Computed values

## a free-standing (001) film of 6 cation layers cut from tetragonal (P42/nmc) HfO2, indexed on a 3.6 × 3.6 × 5.2 Å cell, with 1 × (O added as a peroxide) on each face per 25 Å² cell
r²SCAN+rVV10 results
remark: not checked against measurements; it may have no barrier to the lower form; only metastable
mean nearest-neighbor cation–anion distance in cation layer 1 from the face with higher E_vac: 2.109 angstrom
mean nearest-neighbor cation–anion distance in cation layer 2 from the face with higher E_vac: 2.125 angstrom
mean nearest-neighbor cation–anion distance in cation layer 3 from the face with higher E_vac: 2.133 angstrom
mean nearest-neighbor cation–anion distance in cation layer 4 from the face with higher E_vac: 2.132 angstrom
mean nearest-neighbor cation–anion distance in cation layer 5 from the face with higher E_vac: 2.121 angstrom
mean nearest-neighbor cation–anion distance in cation layer 6 from the face with higher E_vac: 2.101 angstrom

## free-standing ZrO2 slab (parent phase: polar orthorhombic Pca21, orientation: (101), cation layers: 8), bulk P along [001], NH-substituted surfaces (1 O replaced per 37 Å² on each)
r²SCAN+rVV10 results
remark: not checked against measurements; it may have no barrier to the lower form; only metastable
average bond length in cation layer 1 from the positive polar surface: 2.081 angstrom
average bond length in cation layer 2 from the positive polar surface: 2.148 angstrom
average bond length in cation layer 3 from the positive polar surface: 2.141 angstrom
average bond length in cation layer 4 from the positive polar surface: 2.135 angstrom
average bond length in cation layer 5 from the positive polar surface: 2.134 angstrom
average bond length in cation layer 6 from the positive polar surface: 2.139 angstrom

## free-standing (100) slab of nonpolar orthorhombic (Pbcn) Hf0.5Zr0.5O2 with 6 cation layers, indexed with a = 4.9 Å, b = 5.7 Å, c = 5.2 Å, alternating Hf/Zr planes, -1.5% in-plane biaxial strain, unpassivated
r²SCAN+rVV10 results
remark: not checked against measurements; it may have no barrier to the lower form; only metastable
mean nearest-neighbor cation–anion distance in cation layer 1 from the face with higher E_vac: 2.033 angstrom
mean nearest-neighbor cation–anion distance in cation layer 2 from the face with higher E_vac: 2.086 angstrom
mean nearest-neighbor cation–anion distance in cation layer 3 from the face with higher E_vac: 2.088 angstrom
mean nearest-neighbor cation–anion distance in cation layer 4 from the face with higher E_vac: 2.092 angstrom
mean nearest-neighbor cation–anion distance in cation layer 5 from the face with higher E_vac: 2.139 angstrom
mean nearest-neighbor cation–anion distance in cation layer 6 from the face with higher E_vac: 2.058 angstrom